First-principles data

Formula & System & Method & Length of the new nitrogen–aluminum bond in the reaction product [Å] & Length of the new hydrogen–aluminum bond in the reaction product [Å] \\
\hline
clean AlN(0001) (2×2) Al-adatom surface & reaction NH3(g) → NH2* + H* (dissociative adsorption; NH2 goes to the Al rest atom and H to the Al adatom) at an adatom and the nearest rest atom (bare Al and bare Al), cell area 1.00 nm² & r2SCAN+rVV10 & 1.81 & 1.76 \\